Simulation summary

Formula & Space group & Case & Functional & Remark & Result \\
\hline
orthorhombic FeCoSeTe & Pmm2 & nanosheet, 4L & rev-vdW-DF2 & doubtful & E$_{vac}$ − E$_F$ 4.0 eV \\
rhombohedral Hf$_2$CN & R$\bar{3}$m & neutral vacancy on the N sublattice (VN), calculated in a cell of 28 atoms & PBEsol & - & average outward displacement of the defect's nearest neighbors 0.056 Å; maximum change in position of a host atom 0.060 Å \\